crystal & space group & method & bulk elastic modulus [GPa] \\
\hline
Ti15SiN16 & Im-3m & r2SCAN & 296 \\